Simulation summary

uncovered TiN(100) compared with amorphous SiO2 having an OH density of 4.1 nm⁻², initial uptake of bis(ethylbenzene)molybdenum after the inhibitor butanal (100 Pa; a full layer wherever it stays), partial pressure of the precursor: 10 Pa by transition-state theory on r2SCAN+rVV10 (no better than guessing on published processes) (remark: this method missed its lab check on sticking probabilities; first steps on ideal surfaces, not a film's selectivity; one patch of a glass that a learned potential made; the limits are for a further step that takes 1 s or no time; the slab has a lower form; this approach missed its lab check on selectivity; uptake on SiO2 is rough; uptake on TiN(100) is rough) → lower limit of log10 of the uptake rate on TiN(100) over that on SiO2 (150 °C) -47.8, lower limit of log10 of the uptake rate on TiN(100) over that on SiO2 (250 °C) -38.6, lower limit of log10 of the uptake rate on TiN(100) over that on SiO2 (350 °C) -32.4, upper limit of log10 of the uptake rate on TiN(100) over that on SiO2 (150 °C) -46.3, upper limit of log10 of the uptake rate on TiN(100) over that on SiO2 (250 °C) -34.8, upper limit of log10 of the uptake rate on TiN(100) over that on SiO2 (350 °C) -27.0